{"compound": "Hf2IrH2", "space_group": "I4/mmm", "method": "r²SCAN", "remark": "the magnetic order is undecided", "net magnetic moment μ [μB/atom]": 0.00}
{"compound": "orthorhombic LaMg3NiIn", "space_group": "Cmcm, No. 63", "method": "GGA-PBE", "calculated bandgap energy [eV]": 0.00}
{"compound": "RbNaNb2O6", "space_group": "R3m", "method": "r2SCAN+rVV10", "net magnetic moment μ [μB/atom]": 0.00}
{"compound": "MgSb2O4", "space_group": "P42/mbc", "method": "r²SCAN", "density [g/cm^3]": 5.11, "E_compound − E_competing phases [meV/atom]": -53, "cohesive energy [eV per atom]": 4.51, "experiment": "density 5.09 g/cm³"}
{"compound": "hexagonal K3Lu2Zn5Ge5", "space_group": "P-6m2, No. 187", "method": "r²SCAN", "heat of formation [eV per atom]": -0.36}
{"compound": "Zn2SiSe4", "space_group": "I-4", "method": "HSE", "calculated lowest direct bandgap [eV]": 2.77}
{"compound": "monoclinic TaC2O4", "space_group": "Cm, No. 8", "method": "r2SCAN+rVV10", "heat of formation [eV per atom]": -1.72}
{"compound": "cubic La4AlCl3", "space_group": "Pm-3m, No. 221", "method": "anisotropic Eliashberg theory in PBEsol", "superconducting critical temperature T_c (anisotropic Migdal–Eliashberg) [K]": 0.4}
{"compound": "rhombohedral Tl2GeSe2", "space_group": "R-3m, No. 166", "method": "r2SCAN+rVV10", "net magnetic moment μ [μB/atom]": 0.00}
{"compound": "orthorhombic Mg2RhIr", "space_group": "Imm2, No. 44", "method": "GGA-PBE", "calculated bandgap energy [eV]": 0.00}
{"compound": "ZrPdSb", "space_group": "P4/nmm", "method": "r²SCAN", "net magnetic moment μ [μB/atom]": 0.00}
{"compound": "monoclinic CsAgAu2S2", "space_group": "C2/m, No. 12", "method": "full matrix elements in PBEsol, on HSE06's bands", "hole mobility μ_h (full matrix elements) [cm² V⁻¹ s⁻¹]": 56}
{"compound": "cristobalite-type BAsO4", "method": "r2SCAN, of the electrons alone, at long wavelengths", "refractive index": 1.690, "refractive index anisotropy (Δn)": 0.016, "experiment": "refractive index 1.68 (tetragonal, at 589 nm)"}
{"compound": "scheelite-type LaAsO4", "method": "r2SCAN, of the electrons alone, at long wavelengths", "refractive index": 1.931, "refractive index anisotropy (Δn)": 0.016}
{"compound": "rhombohedral Mg5SnSb2", "space_group": "R-3m, No. 166", "method": "r2SCAN+rVV10", "electron DOS mass [m_e]": 0.49, "smallest principal value of the conduction-band effective mass tensor [m_e]": 0.20, "largest principal value of the conduction-band effective mass tensor [m_e]": 0.21, "energy of the next band above the CBM at the same k-point, relative to the CBM [eV]": 0.89, "m*_DOS,h [m_e]": 1.21, "smallest principal effective mass of holes [m_e]": 0.51}
{"compound": "Ti2NCl2", "space_group": "P-3m1", "method": "r2SCAN+rVV10", "mean atomic volume [Å³/atom]": 15.1}
{"compound": "orthorhombic AgInTe2", "space_group": "Pmc2_1, No. 26", "method": "r2SCAN+rVV10", "net magnetic moment μ [μB/atom]": 0.00}
{"compound": "monoclinic BiO(IO3)", "space_group": "P2_1/c, No. 14", "method": "r2SCAN+D4", "bulk modulus B_0 [GPa]": 64}
{"compound": "triclinic LuI2Br", "space_group": "P-1, No. 2", "method": "HSE", "calculated bandgap energy [eV]": 4.18}
{"compound": "orthorhombic RbLiTiO3", "space_group": "Cmcm, No. 63", "method": "r²SCAN", "density [g/cm^3]": 3.95, "E_compound − E_competing phases [meV/atom]": 25, "cohesive energy [eV per atom]": 5.31}
{"compound": "trigonal AsTeI", "space_group": "P3m1, No. 156", "method": "an optimally tuned hybrid (PBE-based, with a spin-orbit correction)", "calculated smallest vertical gap minus fundamental gap at the optimally tuned hybrid level [eV]": 0.08}
{"compound": "tetragonal LiGaO2", "space_group": "I-42d, No. 122", "method": "r2SCAN, for one domain at 0 K", "absolute c-axis piezoelectric strain coefficient d_33 [pC/N]": 0.0}
{"compound": "cubic Sn4SbSe3", "space_group": "Pm-3m, No. 221", "method": "r²SCAN", "mean atomic volume [Å³/atom]": 27.6}
{"compound": "tetragonal Zr2OsPtSb2", "space_group": "P-4m2, No. 115", "method": "r2SCAN+rVV10", "heat of formation [eV per atom]": -0.92}